LDA gives HfS2 (hafnium(IV) sulfide) in P6_3/mmc, #194 (remark: doubtful: it includes the strain energy of another functional's geometry) an energy relative to the 1T phase of 213.2 meV per atom. LDA gives HfSe2 in P63/mmc (remark: doubtful: it includes the strain energy of another functional's geometry) an energy relative to the 1T phase of 174.5 meV per atom.